Simulation summary

At the transition-state theory on optB88-vdW//r²SCAN+rVV10 level, the reaction O-H* + AlMe2(OiPr) → O-AlMe2* + iPrOH (AlMe2(OiPr) = isopropoxodimethylaluminium) on methylated a-SiO<sub>2</sub> representing SiOCH, with surface densities of 2.8 nm⁻² for Si-CH<sub>3</sub> and 1.4 nm⁻² for OH (1.45 nm² periodic slab, gas held at 10 Pa) (remark: r2SCAN+rVV10 missed its lab check on sticking probabilities; an upper limit; no saddle was found; one patch of a glass that a learned potential made; the slab may have a lower form) shows a log10 of the net rate per site in s⁻¹, ignoring competing reactions (150 °C) of 4.4, a log10 of the net rate per site in s⁻¹, ignoring competing reactions (250 °C) of 4.3, a log10 of the net rate per site in s⁻¹, ignoring competing reactions (350 °C) of 4.3 and a log10 of the net rate per site in s⁻¹, ignoring competing reactions (450 °C) of 4.3.